Calculated properties

crystal	space group	functional	formation enthalpy [eV/atom]
V6Mo5Si	Immm	r2SCAN	-0.21
Al2Cl8Pu	C2/c	r2SCAN+rVV10	-1.96
In2Ni3PtY2	P3m1	r2SCAN	-0.57
Pt5RhSc4	C2/m	r2SCAN	-1.19
Cl4DyH2Tm	P-6m2	r2SCAN+rVV10	-2.12
CaTe3Y2	Immm	r2SCAN+rVV10	-1.66
As2Sc3Te	I4/mmm	r2SCAN	-1.49
C8H8Br2CoN4	I4122	r2SCAN+rVV10	-0.09
AgNa3S6U2	C2/m	r2SCAN	-1.52
IrMg2Sc	Cmcm	r2SCAN	-0.49
LaMnCo2	Pmmn	r2SCAN	0.07
Br8MnPb2Sr	P2/m	r2SCAN+U+rVV10	-1.39